Computed values

GW (G0W0@PBEsol) predicts that BiScO3 [R3c] (-1.5% biaxial strain in the (0001) plane, other dimensions held) has a calculated direct gap E_g,dir of 4.058 eV.